First-principles data

* SrMgPt₂Ga₄ intermetallic (Amm2): r²SCAN bulk resistivity at room temperature 27 micro-ohm cm
* MgTiTa (P4/nmm): r²SCAN bulk resistivity at room temperature 50 micro-ohm cm
* TaW₇ intermetallic (P4/mmm): GGA-PBEsol bulk resistivity at room temperature 5 micro-ohm cm
* Sc₂Ge (scandium germanide) (P4/nmm), keeping the Ti₂Ge lattice: r²SCAN bulk resistivity at room temperature 44 micro-ohm cm